ScGa2 on top of GaN(000-1); r2SCAN; γ_int: 0.57 J/m²
VNi3 on top of InGaAs2(001); r2SCAN; γ_int: 0.66 J/m²
Cr3C(001) (Pnma) on a BaO2(110) (I4/mmm) substrate; r2SCAN+rVV10; shortest interatomic distance across the interface: 1.89 angstrom; interface dipole barrier: 3.95 eV
a-Ga0.6Zr0.4O1.7/4H-SiC interface; r2SCAN with hybrid band edges (remark: a learned potential made the glass); valence-edge offset (barrier for holes): 2.218 eV
TcSi3 on amorphous ZrO2; r2SCAN with HSE06 band edges (remark: a learned potential made the glass; doubtful); Schottky barrier Φ_p: 4.028 eV
Rh(111)/fluorite-type NiSi2(110) interface; r2SCAN+rVV10; vertical distance across the interface: 1.83 angstrom
a-Ta0.8Nd0.2O2.3/GaN interface; dielectric-dependent PBE0 (remark: a learned potential made the glass; 4f levels left out); computed energy gap of the insulator: 5.636 eV
AlAs/Ga0.3125In0.6875P heterojunction, (001) orientation, at the in-plane lattice constant of GaAs; HSE06 + SOC; conduction band step from the first layer to the second layer: -0.158 eV; valence band step from the second layer to the first layer: -0.143 eV; computed band gap of the first layer: 1.971 eV; computed band gap of the second layer: 1.670 eV
V2B3(010) (Cmcm) on a Sr3SiO5(101) (P4/ncc) substrate; r2SCAN+rVV10; shortest interatomic distance across the interface: 1.78 angstrom; interface dipole barrier: 2.16 eV
R-3m SrSn2As2(0001) on P21 Te2O5(001); r2SCAN+rVV10 (remark: this method failed a lab check: work of separation); work of interfacial separation: 0.56 J/m²
Sn substituting for Ge or Si at the Ti5Si3(0001)/Si0.5Ge0.5(111) interface, areal density 1.88 × 10¹⁴ cm⁻²; r2SCAN (remark: another sort of site lies lower; an idealized interface; this method failed its lab check); dopant-induced shift of the electron Schottky barrier: -0.05 eV
CdS/InP0.75As0.25 heterojunction, (110) orientation, at the in-plane lattice constant of Hg0.1875Cd0.8125S; HSE06 + SOC; valence band step from the second layer to the first layer: -1.125 eV; computed band gap of the first layer: 2.102 eV; computed band gap of the second layer: 1.120 eV
Ag(111) on ZrO2(101) (tetragonal zirconia structure); r2SCAN+rVV10 with HSE06 band edges; Schottky barrier Φ_n: 1.56 eV
Nb3Si2(100) (P4/mbm) on a BaMg2P2(10-11) (P-3m1) substrate; r2SCAN+rVV10; shortest interatomic distance across the interface: 2.45 angstrom; interface dipole barrier: 1.20 eV
a-Hf0.8Si0.2O2/Ge interface; r2SCAN with hybrid band edges (remark: a learned potential made the glass; this method failed its lab check); conduction-edge offset (barrier for electrons): 2.839 eV; valence-edge offset (barrier for holes): 3.141 eV
F-43m BeS(110) on P61 In2Se3(10-10); r2SCAN+rVV10 with HSE06 band edges; valence band step from the substrate to the film: -0.74 eV; conduction band step from the substrate to the film: 1.48 eV
NdCd(110) (Pm-3m) on a LaZn(110) (Pm-3m) substrate; r2SCAN+rVV10; work of interfacial separation: 2.05 J/m²; shortest interatomic distance across the interface: 3.19 angstrom; Φ(film) − Φ(substrate): 0.49 eV
amorphous La0.9Ba0.1O1.45 on 4H-SiC; r2SCAN with hybrid band edges (remark: a learned potential made the glass; this method failed a lab check: barrier for electrons); conduction-edge offset (barrier for electrons): 0.096 eV
Ag3Sn on top of SiGe(001); r2SCAN; γ_int: 0.75 J/m²
CdS(110) (F-43m) on a SrMg2As2(10-11) (P-3m1) substrate; r2SCAN+rVV10; work of interfacial separation: 0.65 J/m²; shortest interatomic distance across the interface: 2.39 angstrom; interface dipole barrier: 1.53 eV
Fm-3m Mg2Si(111) on Pnma Sb2S3(100); r2SCAN+rVV10; work of interfacial separation: 0.50 J/m²; shortest interatomic distance across the interface: 2.47 angstrom; interface dipole barrier: -0.94 eV
TiAl(101)/rhombohedral trifluoride-type AlF3(01−12) interface; r2SCAN+rVV10 (remark: this method failed a lab check: a work of adhesion's change between two substrates); work of separation (WoS): 0.85 J/m²; adhesion work (no more than twice the surface energy of the metal): 0.85 J/m²; contact angle: 126 deg
Nb3Ir/a-HfO2 interface; r2SCAN (remark: a learned potential made the glass; this method failed a lab check: effective work function on HfO₂); Φ_m,eff: 3.784 eV
S_Si at the B-type CoSi2/Si(111) interface, areal density 1.95 × 10¹⁴ cm⁻²; r2SCAN (remark: a lone dopant may differ; an idealized interface; this method failed its lab check); dopant-induced shift of the electron Schottky barrier: -0.26 eV
MgGeP2(100) (I-42d) on a Si3Ge(110) (P-4m2) [diamond structure (100)] substrate, lattice match 2; r2SCAN+rVV10; shortest interatomic distance across the interface: 2.31 angstrom
ScAl3(111) (Pm-3m)/Bi2Se3(0001) (R-3m) interface; r2SCAN+rVV10 with HSE06 band edges (remark: this method failed a lab check: a barrier's change between two metals on one substrate); Schottky barrier Φ_p: 0.96 eV
Sc on top of AlGaN2(0001); r2SCAN with HSE06 band edges (remark: this method failed its lab check); Schottky barrier Φ_n: 1.65 eV; Schottky barrier Φ_p: 2.54 eV
SrAgP(10-10) (P63/mmc)/MnO2(100) (P42/mnm) heterostructure; r2SCAN+rVV10 with HSE06 band edges; valence band step from the substrate to the film: 1.59 eV; conduction band step from the substrate to the film: 0.76 eV
1L-GaTe/graphite; r2SCAN+rVV10; unrelaxed work of adhesion: 0.267 J/m²; out-of-plane spacing between the 2D layer and the electrode: 3.649 angstrom; work function Φ of the contact: 4.313 eV; ΔE_vac on adding the sheet: 0.254 eV
Hf3Rh5 on top of InAlAs2(001); r2SCAN with HSE06 band edges (remark: this method failed its lab check); Schottky barrier Φ_n: 0.46 eV; Schottky barrier Φ_p: 0.90 eV
BaPd(010) (Cmcm)/NiSi3P4(101) (I-42m) interface; r2SCAN+rVV10 with HSE06 band edges (remark: this method failed a lab check: a barrier's change between two metals on one substrate); Schottky barrier Φ_n: 0.59 eV; Schottky barrier Φ_p: 0.32 eV
F-43m SiGe(110) on P-4m2 InGaP2(100) [zincblende (110)], fit 3; r2SCAN+rVV10; work of separation (WoS): 1.73 J/m²; shortest interatomic distance across the interface: 2.28 angstrom; interface dipole potential step: 0.03 eV